Calculated properties

We ran ωB97M-V/SMD//B3LYP-D4 on the second transition state in the aqueous cleavage of the Ta-N bond of TaO(OH)2-NHTaO(OH)2 (a cluster model of the oxidised surface of a nitride of Ta) by H2O2 (keeping its O-O bond) (3 further explicit waters, etchant at 1 mol/L, a path on which the metal first binds the new group; at this point: 2 H transfers) and found that its Ta-N Wiberg bond order (bond to the leaving group) is 0.39, its intrinsic atomic orbital charge on the central Ta is 1.95 e and its intrinsic atomic orbital charge on the leaving N is -0.96 e.